Computed values

| formula | system | method | remark | result |
|---|---|---|---|---|
| Al(N(CH3)2)(CH3)2 adsorbed on Mo(321) | - | detailed balance with unit sticking on RPBE//rev-vdW-DF2 | the same calculation in rev-vdW-DF2 missed its lab check on binding energies; some starts fell apart, so it may be short-lived | lg(k_des/s⁻¹) at T = 200 °C 3.7; lg(k_des/s⁻¹) at T = 300 °C 6.4; lg(k_des/s⁻¹) at T = 400 °C 8.3 |
| a free-standing (-111) film of 6 cation layers cut from monoclinic (P21/c) ZrO2 | bare, doped with 2 Al for Zr and 1 O vacancy per 44 Å² cell, dopants in the second cation layer | PBEsol on r²SCAN+rVV10 geometries | the same calculation in r2SCAN+rVV10 missed its lab check; the doped film is only metastable with the dopants in the middle | solute segregation energy E_segr from the film's mid-thickness (negative for favourable segregation) -0.433 eV per Al |